| crystal | functional | result |
|---|---|---|
| RbF(100) (Fm-3m) deposited on Al5C3N(0001) (P63/mmc) | r²SCAN+rVV10 with HSE06 band edges | valence offset (film less substrate) -5.81 eV; conduction offset (film less substrate) -0.366 eV |
| Im-3m Mo(100) on R-3m CuFeO2(01-12) | r²SCAN+rVV10 | shortest distance across 1.97 Å; interface dipole -0.654 eV |